At the r2SCAN level, orthorhombic Y4NiIr3 in #47 shows an absorption cross section per unit volume of a small sphere in water from 400 to 700 nm of 23 μm²/μm³ and an absorption cross section per unit volume of a small sphere in water from 700 to 1350 nm of 5.2 μm²/μm³.